First-principles data

We ran ωB97M-V//r2SCAN+rVV10 on the etch step (*Ge)2(*GeH)Ge(SH) + HF(g) + HF(g) → (*Ge)2(*GeH)GeF + HF(g) + H2S(g) (HF replacing SH, with a second HF as the proton's relay) on SH/H-terminated Ge(100)-(2×1), one SH and one H per dimer, with the SH groups all on one side of the row (at a site where one Ge atom starts bonded to S at 2.26, Ge at 2.45, Ge at 2.46, Ge at 2.50 Å, 1.28 nm² cell) (remark: not checked against measurements) and found that its initial-state coadsorption energy E_coads for both molecules (negative values indicate binding) is -0.93 eV.
When the reaction N-GaMe2* + NH3 + NH3 → N-GaMe(NH2)* + CH4 + NH3 (co-reactant's ligand exchange; following N-H* + GaMe3 → N-GaMe2* + CH4; the grafted Ga is bonded to one N and one NH2 of the surface) on β-Si3N4(0001) with respective NH2 and NH surface densities of 6.0 and 6.0 nm⁻² (1.50 nm² cell) is calculated with RPBE//r2SCAN+rVV10 (remark: not checked against measurements), the binding energy of both co-adsorbed molecules before reaction, negative if bound is -0.20 eV, the reaction energy at the best site found, after byproduct desorption and relative to the separated reactants is -0.82 eV and the relative energy of the adsorbed product state before desorption (separated reactants = 0) is -0.71 eV.
We ran HSE06-D3(BJ)//r2SCAN+rVV10 with a ωB97M-V cluster correction on the etch step (*Si)3Si(CH3) + HF(g) + HF(g) → (*Si)3SiF + CH4(g) + HF(g) (HF replacing CH3, with a second HF as the proton's relay) on Si(111) surface with each topmost Si atom capped by a single CH3 (1.15 nm² cell) (remark: not checked against measurements) and found that its E(slab with both reactants co-adsorbed) − E(slab) − ΣE(isolated molecules) is -0.44 eV, its overall reaction energy (isolated reactants to isolated products) is -1.37 eV, its relative energy of the adsorbed product state (separated reactants = 0) is -1.79 eV and its energy cost of releasing both volatile products from the surface into the gas phase is 0.42 eV.